[r²SCAN] SnSi3Ge4 [P-43m, cubic], neutral Sn on the Si site, 32-atom simulation cell, with respect to the elemental phases: formation energy E_f = 0.11 eV
[PBE] PbSnMg4O8 [F-43m, cubic], neutral O vacancy (next to 3 Mg and 1 Pb), 28-atom simulation cell, with respect to the elemental phases: formation energy E_f = 1.82 eV